Simulation summary

AlNi [P6<sub>3</sub>/mmc] was studied in PET-OMat-S (machine-learned potential), where its wavenumber of the lowest-lying optical phonon at the Brillouin zone centre (negative if imaginary) equals 201.1 cm⁻¹.
Within MACE-MPA-0 (machine-learned potential), CuNi<sub>7</sub> [Fm-3m] is found to have a wavenumber of the lowest-lying optical phonon at the Brillouin zone centre (negative if imaginary) of 128.4 cm⁻¹.
Within PBEsol, SrBa<sub>2</sub>NSb [P4/mmm] (same cell size and shape as Ba<sub>2</sub>SrNBi) is found to have a wavenumber of the lowest-lying optical phonon at the Brillouin zone centre (negative if imaginary) of -66.10 cm⁻¹.
SiBiTe3 [R-3] was studied in PET-OMat-S+D3(BJ) (machine-learned potential), where its wavenumber of the lowest-lying optical phonon at the Brillouin zone centre (negative if imaginary) equals 29.98 cm⁻¹.
Within PET-OMAD-S (machine-learned potential), Ti6As [P-31m] is found to have a wavenumber of the lowest-lying optical phonon at the Brillouin zone centre (negative if imaginary) of 35.49 cm⁻¹.
Within PBEsol, SnCu<sub>3</sub> [P6<sub>3</sub>/mmc] (sheared by +2.25% between the [1-100] and [11-20] axes) is found to have a wavenumber of the lowest-lying optical phonon at the Brillouin zone centre (negative if imaginary) of 84.85 cm⁻¹.
CrCaF<sub>6</sub> [R-3m] was studied in MACE-MPA-0 (machine-learned potential), where its wavenumber of the lowest-lying optical phonon at the Brillouin zone centre (negative if imaginary) equals -107.6 cm⁻¹.
ordered AlAs<sub>0.5</sub>Sb<sub>0.5</sub> [P-4m2] ((001) plane strained biaxially by +2.4%, remaining dimensions unchanged) was studied in PBEsol, where its wavenumber of the lowest-lying optical phonon at the Brillouin zone centre (negative if imaginary) equals 80.11 cm⁻¹.
Within r2SCAN+D4, Cs3KLi2P2 [Pm] is found to have a wavenumber of the lowest-lying optical phonon at the Brillouin zone centre (negative if imaginary) of 38.77 cm⁻¹, an average high-frequency dielectric constant of 5.481 and a n<sub>∞</sub> (orientational average) of 2.341.
ScGaK<sub>2</sub>O<sub>4</sub> [P2/m] was studied in HISS+SOC, where its wavenumber of the lowest-lying optical phonon at the Brillouin zone centre (negative if imaginary) equals 121.6 cm⁻¹.
ScTe [P6<sub>3</sub>/mmc] (+0.8% biaxial strain parallel to (0001)) was studied in r2SCAN, where its wavenumber of the lowest-lying optical phonon at the Brillouin zone centre (negative if imaginary) equals 74.75 cm⁻¹.
VZnAgSO<sub>3</sub> [P1] was studied in PBEsol, where its wavenumber of the lowest-lying optical phonon at the Brillouin zone centre (negative if imaginary) equals 51.62 cm⁻¹.